First-principles data

- vacuum-separated HfO2 (111) slab containing 2 cation planes and constructed from the non-centrosymmetric orthorhombic structure (space group Pca2_1), polar axis ∥ c, surface O-to-F exchange (2 F per O) at a coverage of 4 exchanged O per 45 Å² on each face: r²SCAN+rVV10 (remark: not checked against measurements; it may have no barrier to the lower form; only metastable; the k-mesh can miss a band edge) electron affinity from the bulk CBM at the positive polar surface 4.85 eV, electron affinity (EA) based on the bulk conduction band edge, on the face with negative polarisation charge 5.26 eV